At the r²SCAN level, Au2ScCa (P4/mmm) shows a plasma frequency of 5.96 eV, a rms Fermi velocity of 6.73 ×10⁵ m/s, a resistivity times mean free path of 9.97 ×10⁻¹⁶ Ω m², a lowest plasma frequency of 5.72 eV, a highest plasma frequency of 6.42 eV and a resistivity times mean free path along best axis of 8.75 ×10⁻¹⁶ Ω m².